DFT results

We ran PBEsol on Th₄Si₃Te₂ (P3̄m1) and found that its net magnetic moment μ is 0.0 μ_B/atom. We ran r2SCAN on Pb2BeTeO6 (Fm-3m) and found that its net magnetic moment μ is 0.0 μ_B/atom.